Calculated properties

With HSE06 ΔSCF on r²SCAN+rVV10 geometries, we obtain for a surface Al atom (bonded to 3 O, and to N of the adsorbate; 0.2 Å below the adsorbate-free surface's top heavy atom) beside intact adsorbed HNMe2 on bare amorphous Al2O3 (coverage 0.90 per nm²) (remark: one small patch, and a learned potential made the glass; its calibration, in a metal, may not carry over) a binding energy E$_{b}$ of the aluminum 2p3/2 level with respect to the vacuum level of the surface without adsorbates (calibrated to one measured line) of 79.11 eV.